DFT results

| formula | system | functional | remark | result |
|---|---|---|---|---|
| TiN on InP(001) | - | r²SCAN with HSE06 band edges | this method failed a lab check: a barrier's change between two contacts on one III–V crystal; this method failed a lab check: a barrier's change between two nitrides or other such compounds on Si or Ge | Schottky barrier height for electrons 0.33 eV; Schottky barrier height for holes 1.01 eV |
| Sr (001) on BaO-ended BaZrO3 (001) (cubic perovskite structure) | - | r²SCAN+rVV10 with HSE06 band edges | - | Schottky barrier height for electrons 0.15 eV |
| TaAs2 (20-1)/Sr2ZnN2 (110) stack | - | r²SCAN+rVV10 with HSE06 band edges | this method failed a lab check: a barrier's change between two metals on one substrate | Schottky barrier height for electrons -0.03 eV; Schottky barrier height for holes 1.65 eV |
| Pt2Si/N-terminated diamond (100) stack | - | r²SCAN with HSE06 band edges | this method failed its lab check | Schottky barrier height for electrons 3.27 eV; Schottky barrier height for holes 2.03 eV |
| TiSi2/BeTe (001) stack | - | r²SCAN with HSE06 band edges | this method failed a lab check: a barrier's change between two contacts on one III–V crystal; this method failed a lab check: a barrier's change between two nitrides or other such compounds on Si or Ge | Schottky barrier height for electrons 1.55 eV; Schottky barrier height for holes 0.86 eV |
| Bi4Se3 (0001)/tetragonal HfO2 (101) stack | - | r²SCAN+rVV10 with HSE06 band edges | this method failed a lab check: a barrier's change between two metals on one substrate | Schottky barrier height for electrons 2.21 eV; Schottky barrier height for holes 4.09 eV |
| a-Sc2Zr2O7 on a 1L-WSe2 substrate | - | r²SCAN with hybrid band edges | a learned potential made the glass; this method failed its lab check | ΔE_c (barrier for electrons) 1.65 eV; ΔE_v (barrier for holes) 2.384 eV |
| Mo/ZnTe (110) stack | - | r²SCAN with HSE06 band edges | this method failed a lab check: a barrier's change between two contacts on one III–V crystal; this method failed a lab check: a barrier's change between two nitrides or other such compounds on Si or Ge | Schottky barrier height for electrons 0.97 eV; Schottky barrier height for holes 0.99 eV |
| NiAs on Cd2SeTe(110) | - | r²SCAN with HSE06 band edges | this method failed a lab check: a barrier's change between two contacts on one III–V crystal; this method failed a lab check: a barrier's change between two nitrides or other such compounds on Si or Ge | Schottky barrier height for electrons -0.12 eV; Schottky barrier height for holes 1.21 eV |
| a-BNbO4 on a GaN substrate | - | r²SCAN with hybrid band edges | a learned potential made the glass; this method failed a lab check: barrier for electrons | ΔE_c (barrier for electrons) 1.157 eV |
| TaN/Si (111) stack | - | r²SCAN with HSE06 band edges | this method failed its lab check | Schottky barrier height for electrons 0.62 eV; Schottky barrier height for holes 0.50 eV |
| I4/mcm W2B(211) on P21/c NdS2(100) | - | r²SCAN+rVV10 with HSE06 band edges | this method failed a lab check: a barrier's change between two metals on one substrate; 4f levels left out | Schottky barrier height for electrons -0.35 eV; Schottky barrier height for holes 1.37 eV |
| Os/Cd2SeTe (110) stack | - | r²SCAN with HSE06 band edges | this method failed a lab check: a barrier's change between two contacts on one III–V crystal; this method failed a lab check: a barrier's change between two nitrides or other such compounds on Si or Ge | Schottky barrier height for electrons -0.29 eV; Schottky barrier height for holes 1.38 eV |
| ScNi/β-Ga2O3 (001) stack | - | r²SCAN with HSE06 band edges | this method failed its lab check | Schottky barrier height for electrons -0.08 eV; Schottky barrier height for holes 4.27 eV |
| Fm-3m Cu(111) on P-3m1 CaZn2P2(0001) | - | r²SCAN+rVV10 with HSE06 band edges | this method failed a lab check: a barrier's change between two metals on one substrate | Schottky barrier height for electrons 0.68 eV; Schottky barrier height for holes 0.82 eV |
| ZrNi2Ga on α-Ga2O3(0001) | - | r²SCAN with HSE06 band edges | this method failed its lab check | Schottky barrier height for electrons 0.06 eV; Schottky barrier height for holes 4.56 eV |
| CuAu (101) on Ta2O5 (110) (B-type pentoxide structure) | - | r²SCAN+rVV10 with HSE06 band edges | - | Schottky barrier height for electrons 2.25 eV |
| Re (0001) on LiF (001) (rock salt structure) | - | r²SCAN+rVV10 with HSE06 band edges | - | Schottky barrier height for electrons 6.39 eV |
| Pt impurity at the Ni site of the NiSi(101)/Si(111) heterointerface | 1.95 × 10¹⁴ atoms per square centimeter | HSE06 | an idealized interface; the same calculation in r2SCAN failed its lab check | electron Schottky barrier height 0.48 eV; hole Schottky barrier height 0.68 eV |
| HfPt3/AlN (000-1) stack | - | r²SCAN with HSE06 band edges | this method failed its lab check | Schottky barrier height for electrons 2.85 eV; Schottky barrier height for holes 2.75 eV |
| Cu(001) on CaMoO4(001) (scheelite structure) | - | r²SCAN+rVV10 with HSE06 band edges | - | Schottky barrier height for electrons 0.55 eV |
| Pt impurity at the Ti site of the TiSi(101)/Si(001) heterointerface | 1.69 × 10¹⁴ atoms per square centimeter | HSE06 | another sort of site lies lower; a lone dopant may differ; an idealized interface; the same calculation in r2SCAN failed its lab check | electron Schottky barrier height 0.60 eV; hole Schottky barrier height 0.56 eV |
| TaGe2 on 4H-SiC(000-1) | - | r²SCAN with HSE06 band edges | this method failed its lab check | Schottky barrier height for electrons 1.88 eV; Schottky barrier height for holes 1.26 eV |
| MoP (10-10)/Mg3BN3 (10-10) stack | - | r²SCAN+rVV10 with HSE06 band edges | this method failed a lab check: a barrier's change between two metals on one substrate | Schottky barrier height for electrons 1.63 eV; Schottky barrier height for holes 0.94 eV |